Calculations on a Cl atom (in Cl3Si; bonded to Si; one of 3 alike) of reacted SiCl4 (split into Cl3Si (on Si) and Cl (on Si)) on bare (100)-oriented silicon surface with asymmetric dimers in a primitive (2×2) pattern (adsorbate coverage of 0.85 per nm²) with r2SCAN+rVV10 (remark: other products may be lower) yield a Cl-Si bond distance of 2.04 Å and a z coordinate relative to the highest non-hydrogen atom of the slab without adsorbate of 2.8 Å.
With r2SCAN+rVV10, we obtain for a Cl atom (in Cl2H2NSi; bonded to Si; one of 2 alike) of the adsorbed product of the step N-SiCl3* + NH3 → N-SiCl2(NH2)* + HCl (earlier: SiCl4 binds at N-H and loses Cl as HCl) on β-Si3N4(0001) (6.0 NH2/nm², 6.0 NH/nm²) (adsorbate coverage of 0.67 per nm²) (remark: the product may have lower forms) a Cl-Si bond distance of 2.08 Å and a z coordinate relative to the highest non-hydrogen atom of the slab without adsorbate of 2.5 Å.
Calculations on a Cl atom (bonded to Si; one of 4 alike) of intact adsorbed Si2Cl6 on hydroxyl-terminated α-Al2O3(0001) at a bridging OH coverage of 15.3 nm⁻² (adsorbate coverage of 0.73 per nm²) with r2SCAN+rVV10 (remark: partly dissociated, with a bond stretched by over 18%; a bond of the surface opens) yield a Cl-Si bond distance of 2.06 Å and a z coordinate relative to the highest non-hydrogen atom of the slab without adsorbate of 3.2 Å.
Calculations on a Cl atom (in C3H7ClSi; bonded to Si; accepting an H bond from O) of the adsorbed product of the step O-Si(nPr)Cl2* + H → O-Si(nPr)Cl* + HCl (earlier: Si(nPr)Cl3 binds at O-H and loses Cl as HCl) on α-cristobalite SiO2(101) with 4.9 single silanols per nm² (coverage 0.61 per nm²) with r2SCAN+rVV10 (remark: the product may have lower forms) yield a Cl-Si bond distance of 2.08 Å, a H-bond distance as acceptor, measured to the H on the donor O of 2.35 Å and a z coordinate relative to the highest non-hydrogen atom of the slab without adsorbate of 2.2 Å.